We ran r2SCAN+rVV10 on Ti2Cl3I3 (Pm) and found that its magnetic moment is 0.01 Bohr magnetons per atom.